Simulation summary

r2SCAN+rVV10 gives the reaction Cl* → Cl(g) (desorption of a radical) at a surface Si atom on otherwise H-covered 3C-SiC(001)-2×1 (a neighbouring Si bears H, 1.52 nm² cell) a length of the Si-Cl bond to be cleaved, before cleavage of 2.08 Å.